Computed values

## nickel indium germanide Ni7InGe2 (I4/mmm)
DFT-r2SCAN results
electric field gradient (EFG) V_zz at indium nuclei: -2.30 ×10²¹ V/m²
quadrupole asymmetry parameter for indium: 0.00
In NQCC (absolute value): 42.8 MHz
frequency of the uppermost In NQR line: 7.14 MHz
electric field gradient (EFG) V_zz at germanium nuclei: 0.98 ×10²¹ V/m²
quadrupole asymmetry parameter for germanium: 0.00

## Zn2GeSiN4 (I-4)
DFT-r2SCAN results
electron effective mass m*: 0.27 mₑ

## KBeP3O9 (P212121)
DFT-HSE06 results
theoretical min. direct gap: 7.58 eV
theoretical band gap in the presence of spin-orbit coupling: 7.58 eV

## K2GaAsI6 (R3)
r2SCAN+rVV10 results
average QTAIM charge of K: 0.86 e
average QTAIM charge of Ga: 0.60 e
average QTAIM charge of As: 0.58 e
average QTAIM charge of I: -0.49 e

## barium palladium phosphide BaPd2P3 (P21/c)
r2SCAN+SOC results
SOC-induced valence-band spin splitting: 0.00 meV
valence-band linear Rashba/Dresselhaus spin-splitting coefficient: 0.00 eV Å
conduction-band spin splitting: 0.00 meV
spin-splitting strength α in the conduction band: 0.00 eV Å

## LaNi4Ga8 intermetallic (I4/mmm)
DFT-r2SCAN results
mean atomic volume: 14.7 Å3/atom

## lithium yttrium magnesium sulfide LiYMg2S4 (P2/m)
DFT-r2SCAN results
m*_h (8° off [101]): 0.49 mₑ
m*_h (8° off [10−1]): 1.1 mₑ
hole effective mass along the b axis: 3.3 mₑ

## Sc4P3Se (Cmmm)
DFT-r2SCAN results
R(450 nm): 38 %
R(550 nm): 36 %
R(633 nm): 34 %
R(650 nm): 34 %